Simulation summary

| formula | space group | case | functional | remark | result |
|---|---|---|---|---|---|
| B2 TiRu | - | Cu_Ti, 25% Cu | r2SCAN meta-GGA | - | density of states within about 0.4 eV of the Fermi energy 0.662 states/eV per atom |
| ε-FeSi-type NiSi | - | Pd_Si, 1 in 16 | MS-PBEl | - | density of states within about 0.4 eV of the Fermi energy 0.311 states/eV per atom |
| Ag₆Al | C2/m | - | HSE06 hybrid DFT | - | density of states within about 0.4 eV of the Fermi energy 0.234 states/eV per atom |
| ordered Zr₀.₈Ti₀.₂C | R3̄m | - | HSE03+SOC | - | density of states within about 0.4 eV of the Fermi energy 0.120 states/eV per atom |
| NbPtS₄ | P3̄m1 | Sb_S (next to 3 Nb), 1 in 16 | DFT-LDA | - | density of states within about 0.4 eV of the Fermi energy 0.346 states/eV per atom |
| BaCu₂In | R3̄m | Ga_In, 1 in 8 | BEEF-vdW | - | density of states within about 0.4 eV of the Fermi energy 0.546 states/eV per atom |
| La₂CoAuC | P4/mmm | - | r2SCAN meta-GGA | - | density of states within about 0.4 eV of the Fermi energy 0.570 states/eV per atom; Hill shear modulus 40.47 GPa; VRH-averaged elastic modulus E 107.0 GPa; C11 174.0 GPa; C12 57.76 GPa; C13 44.38 GPa |
| NbWMoS₆ | P3m1 | neutral S_W, 36-atom cell | GFN1-xTB (tight binding) | doubtful: it relaxed to a cell whose proportions differ from the given one's by over 8% | density of states within about 0.4 eV of the Fermi energy 0.454 states/eV per atom |
| Ti₉NbZn₂ | P4/mmm | - | r2SCAN meta-GGA | - | density of states within about 0.4 eV of the Fermi energy 1.228 states/eV per atom |
| Zr₄OsRu₃Fe₄Sn₄ | P4̄3m | - | OFR2 | - | density of states within about 0.4 eV of the Fermi energy 0.323 states/eV per atom |
| Ti₆MoCo₅ | C2/m | Al_Co (site 2 of 3), 1 in 15 | r²SCAN+rVV10 | doubtful: the cells may be in different spin or electronic states, so their differences needn't come from the stated change | density of states within about 0.4 eV of the Fermi energy 0.585 states/eV per atom; net μ_spin per cell 8.72 μB |
| HfZrIr₄Zn₂ | I4̄m2 | - | DFT-LDA | - | density of states within about 0.4 eV of the Fermi energy 0.331 states/eV per atom |
| Ba₂InReO₆ | Fm3̄m | Pd_In, 1 in 4 | r2SCAN meta-GGA | - | density of states within about 0.4 eV of the Fermi energy 0.179 states/eV per atom; spin polarization ratio near the Fermi energy 91.01 %; net μ_spin per cell 5 μB; largest local spin magnetic moment μ_spin 1.235 μB |
| Y₈CTe₃S₃ | R3̄m | - | HSE12s | - | density of states within about 0.4 eV of the Fermi energy 0.387 states/eV per atom |
| UPt2Sn | P63/mmc | Ga substituting for Sn, 1 in 8 | rVV10 | - | density of states within about 0.4 eV of the Fermi energy 1.317 states/eV per atom; spin polarization ratio near the Fermi energy 44.96 %; net μ_spin per cell 16.77 μB; largest local spin magnetic moment μ_spin 1.828 μB |
| AlB2-type TiB₂ | - | Zn_Ti, 1 in 8 | DFT-LDA | - | density of states within about 0.4 eV of the Fermi energy 0.176 states/eV per atom |
| TiNbCo₂Pt₂Al₂ | C222 | - | DFT-LDA | - | density of states within about 0.4 eV of the Fermi energy 0.812 states/eV per atom; spin polarization ratio near the Fermi energy 4.47 %; largest local spin magnetic moment μ_spin 0.149 μB |
| Ca₆RuO₈ | Fm3̄m | Ir_Ru, 1 in 4 | vdW-DF-C09 | - | density of states within about 0.4 eV of the Fermi energy 0.275 states/eV per atom; spin polarization ratio near the Fermi energy -68.46 %; net μ_spin per cell 7 μB; largest local spin magnetic moment μ_spin 1.548 μB |
| MgZrAuAg | F4̄3m | Hf_Zr, 1 in 8 | DFT (PBEsol) | - | density of states within about 0.4 eV of the Fermi energy 0.478 states/eV per atom |
| CaAg2 | Imma | neutral Ag vacancy, 24-atom cell | DFT (PBEsol) | - | density of states within about 0.4 eV of the Fermi energy 0.428 states/eV per atom |
| MoN | P31c | Mg_Mo (site 1 of 2), 1 in 24 | r²SCAN+SOC | - | density of states within about 0.4 eV of the Fermi energy 0.377 states/eV per atom |
| PtAu5Ag4 | P4/mmm | - | r2SCAN meta-GGA | doubtful | density of states within about 0.4 eV of the Fermi energy 0.347 states/eV per atom |
| Ti3Al2 | R-3m | V substituting for Ti (next to 6 Al and 8 Ti), 1 in 21 | r²SCAN+rVV10 | doubtful: the run may have ended in a false, metastable or unconverged electronic or spin state | density of states within about 0.4 eV of the Fermi energy 0.659 states/eV per atom; spin polarization ratio near the Fermi energy -5.10 %; net μ_spin per cell 11.38 μB; largest local spin magnetic moment μ_spin 0.869 μB |
| PtNi₄CuAl₆ | P4mm | neutral V_Al (next to 6 Al, 2 Cu and 6 Ni), 24-atom cell | r2SCAN meta-GGA | - | density of states within about 0.4 eV of the Fermi energy 0.423 states/eV per atom |
| CaMg₂Pt | Pnma | Li_Mg, 1 in 16 | HSE06 hybrid DFT | - | density of states within about 0.4 eV of the Fermi energy 0.415 states/eV per atom |
| FeRh2S4 | I41/amd | Br substituting for S, 1 in 16 | MS-PBEl | doubtful | density of states within about 0.4 eV of the Fermi energy 0.450 states/eV per atom; spin polarization ratio near the Fermi energy -5.76 %; net μ_spin per cell 3.952 μB; largest local spin magnetic moment μ_spin 2.003 μB |
| Ir₄Zn₃Si | I4/mmm | In_Zn (14-fold site), 1 in 12 | vdW-DF-cx | - | density of states within about 0.4 eV of the Fermi energy 0.279 states/eV per atom |
| YSc₄Pd₅ | P4/mmm | Pt_Pd (site 2 of 3), 1 in 20 | DFT (PBEsol) | - | density of states within about 0.4 eV of the Fermi energy 0.682 states/eV per atom |
| In3Sn | I4/mmm | Sb substituting for Sn, 1 in 8 | r²SCAN+rVV10 | doubtful | density of states within about 0.4 eV of the Fermi energy 0.396 states/eV per atom |
| 6R-TaSe₂ | R3m | Te_Ta (site 2 of 2), 1 in 8 | optPBE-vdW | - | density of states within about 0.4 eV of the Fermi energy 0.495 states/eV per atom |
| Ca3Zn4 | Immm | - | DFT-LDA | - | density of states within about 0.4 eV of the Fermi energy 0.699 states/eV per atom |
| MoV₃S₈ | P1 | N_S (site 5 of 8), 1 in 16 | optPBE-vdW | - | density of states within about 0.4 eV of the Fermi energy 0.494 states/eV per atom; spin polarization ratio near the Fermi energy -5.38 %; net μ_spin per cell 2.999 μB; largest local spin magnetic moment μ_spin 0.810 μB |